Simulation summary

Q: What does r2SCAN+rVV10 give for the polar Pca2₁ phase of HfO2 with 3.12 cat.% Mg and 3.12 cat.% Mo (cell and ions relaxed to zero stress, single Hf30MgMoO64 SQS cell)?
A: The average dynamical charge of Mg, Born (transverse) is 2.42 e, the average dynamical charge of Hf, Born (transverse) is 5.22 e, the average dynamical charge of Mo, Born (transverse) is 6.37 e and the average dynamical charge of O, Born (transverse) is -2.58 e.

Task: estimate the r2SCAN+rVV10 result for Pca2_1 HfO2:Mg with 3.12% Mg on the cation sublattice and 1.56% compensating plus 1.56% uncompensated V_O on the O sublattice (cell and ions relaxed to zero stress, single Hf31MgO62 SQS cell).
Answer: average dynamical charge of Mg, Born (transverse) 2.32 e, average dynamical charge of Hf, Born (transverse) 5.12 e and average dynamical charge of O, Born (transverse) -2.60 e